Formula  Symmetry  System  Functional  Remark  E_f [eV per atom]
rhombohedral InGaPBi  R3m  -  r²SCAN  -  -0.19
CdHg5Te6  C2  -  GGA-PBE  -  -0.17
tetragonal LuVN2F2  P-4m2  -  PET-MAD-S 1.6 (machine-learned potential)  -  -2.09
rhombohedral ordered CdS0.6Se0.4  R3m  -  GGA-PBEsol  -  -0.59
orthorhombic Mg14HfSn  Amm2  -  MACE-MPA-0 (machine-learned potential)  -  0.00
rhombohedral Ga5AlP2As4  R3  -  GGA-PBEsol  -  -0.35
orthorhombic SrPbAsI  Pmm2  -  PET-OMat-S+D3(BJ) (machine-learned potential)  -  -0.70
trigonal Lu2Ge2O5  P-3m1  -  GGA-PBE  doubtful: it includes the strain energy of another functional's geometry  -2.10
Ba3Sr3Sn2S2  P-4m2  -  revPBE  -  -1.13
cubic BaSnO3  -  relaxed from P4mm  GGA-PBEsol  -  -2.31
Cu2MgHfSe4  P-3m1  -  GGA-PBEsol  -  -0.54
monoclinic Ag3Zn3AlSn  Pm  -  SevenNet-0 (machine-learned potential)  -  -0.01
Ta3NbS7Se  P3m1  -  r2SCAN+SOC  doubtful: it includes the strain energy of another functional's geometry  -1.16
monoclinic TaNbO5  P2_1/m  -  vdW-DF-cx  -  -2.90
trigonal Pb5C3Ge2  P3m1  -  PET-MAD-S 1.6 (machine-learned potential)  -  1.08
InGaAsI  P-6m2  -  PET-OMat-S (machine-learned potential)  doubtful: it includes the strain energy of another functional's geometry  -0.17
rhombohedral SrGa2TiO6  R32  -  SevenNet-l3i5 (machine-learned potential)  -  -2.17
trigonal ordered ZnSe0.5S0.5  P3m1  P3m1-type order, 12% pairs of dissimilar atoms  GGA-PBEsol  -  -0.73
trigonal Ce2YO3  P-3m1  -  SevenNet-0 (machine-learned potential)  -  -2.90
YInN2  R-3m  -  SevenNet-l3i5 (machine-learned potential)  -  -0.77
monoclinic YSc3Al2N6  Cm  -  DFT-LDA  doubtful: it includes the strain energy of another functional's geometry  -1.83
rhombohedral Ti5CN4  R-3m  -  GGA-PBEsol  doubtful: it includes the strain energy of another functional's geometry  -1.97
ZnSnN2  P3m1  -  GGA-PBEsol  -  0.04
Ba2RuNbO6  P4/mmm  -  r²SCAN  doubtful: it includes the strain energy of another functional's geometry  -2.61